First-principles data

Q: What does r2SCAN give for dissolved Mn in NbSi2 [P6222] (rich limits set by the pure elements or spontaneous vacancies, ignoring other compounds) (remark: this method missed its lab check; this route is in doubt)?
A: The Q (V_Nb mechanism, equilibrium, Nb-rich, from the most stable site) is 9.96 eV and the equilibrium activation energy for diffusion by the Nb vacancy mechanism, relative to its most stable site (Si-rich limit) is 6.92 eV.